Calculated properties

r2SCAN predicts that triclinic Hg<sub>7</sub>ZnAsTe<sub>7</sub> (P1) (short dopant–dopant distance) (remark: doubtful: the reference from which the result counts may be unsound) has an interaction energy of the pair (negative for attraction) of 0.027 eV.
PBEsol gives the tetragonal NiTaO<sub>4</sub>(1 0 0) surface (I4<sub>1</sub>md) (9.8 Å slab) a surface energy of 0.85 J/m2.
HSE06 gives neutral V<sub>Mo</sub> in trigonal TiMoAlN (P-3m1) (32-atom supercell, referenced to the pure elements) (remark: doubtful: it includes the strain energy of another functional's geometry) a formation energy of 0.24 eV.
r²SCAN+D3(BJ) predicts that Bi<sub>Sc</sub> in rhombohedral ScHCl (R-3m) (substituted fraction x = 1/8) has a substitution energy of 4.62 eV.